{"compound": "beta-Si3N4", "space_group": "P63/m", "system": "Nb on Si's site, charge +1", "method": "DFT (r2SCAN)", "mean Bader charge per atom for 4 N atoms lying 1.9 Å from the defect center [e]": -1.98, "Bader partial charge q on one nitrogen atom lying 2.9 Å from the defect center [e]": -2.30, "mean Bader charge per atom for 3 Si atoms lying 3.0 Å from the defect center [e]": 3.09, "mean Bader charge per atom for 2 Si atoms lying 3.1 Å from the defect center [e]": 3.08, "mean Bader charge per atom for 3 Si atoms lying 3.2 Å from the defect center [e]": 3.08, "Bader partial charge q on one nitrogen atom lying 3.2 Å from the defect center [e]": -2.31}